formula  symmetry  case  functional  remark  surface energy σ [J/m²]
CsBaCaH3S  P4/nmm  (001) surface  r2SCAN  -  0.06
Ca3Fe2Te2O12  I4_1/acd  (001) surface  r2SCAN  -  1.06
La2MnO4  I4/mmm  (112) surface  r2SCAN  perhaps lowered by a distortion  0.69
LaIrO3  Pnma  (001) surface  r2SCAN  -  1.57
Bi12PdTa3O27F  P1  (010) surface  r2SCAN  -  0.57
Mn3B  Cmcm  (130) surface  r2SCAN  -  2.19
Ba3SiO  R-3c  (10-14) surface  r2SCAN+rVV10  -  0.59
Sc8C5  C2/m  (31-2) surface  r2SCAN  -  1.30
Ti3CuAu2  Pmma  (010) surface  r2SCAN  -  1.69
silver aluminum sulfide (AgAlS2)  P-4m2  (101) surface  r2SCAN+rVV10  -  0.73
Mg3Co2Ga7  C2/c  (11-1) surface, no spin  r2SCAN  -  1.02
Ti2AuN  Cmcm  (170) surface  r2SCAN  -  1.83
CsCdAl2As3  Ama2  (131) surface  r2SCAN  -  0.45
SrLa2Ga2O7  I4/mmm  (001) surface  r2SCAN  -  1.10
NaCrF6  P-1  (101) surface  r2SCAN+U+rVV10  -  0.20
cubic inverse perovskite Ca3SiO  -  (110) surface  r2SCAN  -  0.86
TaW2Co2NiB3  Amm2  (102) surface  r2SCAN  -  2.95
alpha-Ti2Be17  -  (0001) surface  r2SCAN+rVV10  -  2.71
Mn2Co3Ge  P-3m1  (10-14) surface  r2SCAN  -  2.18
BaSrC3  P-1  (110) surface  r2SCAN+rVV10  -  0.75
low-temperature phase MnBi  P63/mmc  (11-22) surface  r2SCAN+rVV10  -  0.79
Cs2Rb2PdTe2Cl2  Cmcm  (010) surface  r2SCAN+rVV10  -  0.43
Ti2IrO6  P4_2/mnm  (110) surface  PBEsol  -  0.94
TmAl2Ge2  P6_3/mmc  (10-11) surface  r2SCAN  -  0.86